Simulation summary

| Compound | Symmetry | Case | Method | Remark | Result | expt. |
|---|---|---|---|---|---|---|
| SnSi2Ge3 | P3m1 | Bi substituting for Sn, 1 in 4 | PBEsol | - | lattice constant a 4.062 Å; lattice constant c 10.02 Å; mean distance from the doped site to its 4 nearest neighbours 2.707 Å; change in volume per atom 1.295 % | - |
| ordered Mg₀.₅Zn₀.₅O | R3̄m, #166 | In-on-Zn substitution (In_Zn), 1 in every 7 substituted | PBE | - | lattice constant a 3.080 Å; lattice constant c 15.06 Å; mean distance from the doped site to its 6 nearest neighbours 2.236 Å; change in volume per atom 4.337 % | - |
| AgCl (silver(I) chloride) | R3̄m, #166 | Cd-on-Ag substitution (Cd_Ag), -3% (111) epitaxial strain, dopant fraction 1/16 | PBE | - | lattice constant a 3.845 Å; lattice constant c 10.33 Å; mean distance from the doped site to its 6 nearest neighbours 2.701 Å; change in volume per atom 1.867 % | - |
| ordered Mg₀.₅Cd₀.₅I₂ | P2₁/m, #11 | - | revPBE+D3 | - | volume 40.4 Å³ per atom | - |
| MoW₃S₄Se₄ | Pmm2, #25 | neutral Se vacancy (V_Se) (next to 1 Mo and 2 W), simulation box of 24 atoms | PBE | - | calculated widest gap near the Fermi level 0.614 eV; calculated gap between filled and empty levels 0.614 eV | - |
| In₂Ir(0 1 0) | Fddd, #70 | film thickness 5.0 Å | PBEsol | - | density of states within about 0.2 eV of the Fermi level 0.545 states/eV per atom | - |
| Rh₄MgCaO₈ | F4̄3m, #216 | - | HSE06 | doubtful: it includes the strain energy of another functional's geometry | energy of mixing from MgRh2O4 and CaRh2O4 in the Fd-3m structure 16.40 meV/atom | - |
| VWS₂Te₂ | P6̄m2, #187 | Sb-on-Te substitution (Sb_Te), 12.5% Sb substitution | LDA | - | density of states within about 0.4 eV of the Fermi level 0.490 states/eV per atom; net spin moment of the cell 0.018 μB; largest spin moment on one atom 0.005 μB | - |
| Pt4AlGa7 | P-43m | Si substituting for Ga (site 2 of 3), 1 in 28 | r2SCAN | doubtful | substitution energy 0.17 eV | - |
| RbKTiCl6 | F-43m | - | GW (G₀W₀@PBE) | - | calculated band gap 4.71 eV | - |
| beta-zinc pyrovanadate(1 1 0) | C2/m, #12 | film thickness 5.0 Å | HSE06 | - | calculated band gap 3.98 eV | - |
| Pt2AgZn | P4/mmm | (110) surface, 8.1 Å film | LDA | - | calculated band gap 0.00 eV | - |
| TiSiC2 | P3m1 | P substituting for C (site 2 of 6), 1 in 24 | PBE | - | net spin moment of the cell 0.983 μB; largest spin moment on one atom 0.158 μB | - |
| GaIn₂P₃(0 1 0) | Imm2, #44 | film thickness 12.1 Å | HSE06@PBE | - | calculated band gap 1.90 eV | - |
| TaTiC₂(101̄0) | R3̄m, #166 | film thickness 5.4 Å | PBEsol | - | mean distance to the nearest neighbour 2.015 Å; distance between the film's outermost nuclei 4.213 Å; shortest distance between two atoms 2.005 Å | - |
| AlInN2 | P4/mmm | (110) surface, 6.6 Å film | revTPSS | - | ionization potential 3.58 eV | - |
| VTiSi₄(1 1 0) | F222, #22 | film thickness 8.1 Å | PBE | - | density of states within about 0.2 eV of the Fermi level 0.665 states/eV per atom | - |
| AlInScN₃ | P3m1, #156 | neutral Al vacancy (V_Al), 24-atom cell, chemical potentials of the pure elements | PBEsol | doubtful: it includes the strain energy of another functional's geometry | defect formation energy 7.42 eV | - |
| Ba2YNbO6 | Fm-3m | (110) surface, 9.0 Å film | HSE06@PBE | - | electron affinity 2.66 eV | - |
| RbAsF₆ (rubidium hexafluoroarsenate(V)) | R3̄, #148 | (112̄0)-oriented surface, film thickness 3.8 Å | PET-OMAD-S (machine-learned potential) | doubtful | surface energy 0.08 J/m² | - |
| Cu₃InO₂ | P2, #3 | - | MACE-MPA-0 (machine-learned potential) | - | energy of formation -0.52 eV per atom | - |
| double perovskite FeCrLa₂O₆ | R3̄, #148 | neutral O vacancy (V_O), simulation box of 30 atoms | PBEsol | - | net spin moment of the cell 4 μB; largest spin moment on one atom 3.467 μB | - |
| zinc-blende GaN | F-43m | (110) surface, 9.7 Å film | PBE | - | electron affinity 4.30 eV | GaN (wurtzite, P63mc): electron affinity = 4.1 eV (298 K) |
| Th4AsP3 | Im-3m | - | r2SCAN | - | energy of formation -1.29 eV per atom | - |